DFT results

compound	symmetry	method	remark	net magnetic moment μ [μB/atom]
CaN6	Fd-3m	r2SCAN	-	0.00
AgMgVF6	Imma	PBE	-	0.22
YBr	C2/m	r2SCAN+D4	-	0.14
beta-TcCl3	-	r2SCAN+rVV10	the magnetic order is undecided	0.00
Mg7Dy	Cmcm	PBE	4f moments left out	0.00
TcNbPbNaO6	P1	r2SCAN+rVV10	-	0.00
wurtzite InP	-	r2SCAN+rVV10	-	0.00
SnHgBaTe4	I-4	r2SCAN+rVV10	-	0.00
Pd3Sc3SbAs2	P-62m	r2SCAN	-	0.00
Bi4PtRh	Cm	r2SCAN	-	0.00
FeCrWO6	Cmmm	PBE	-	0.00
AuCs	Pm-3m	r2SCAN+rVV10	-	0.00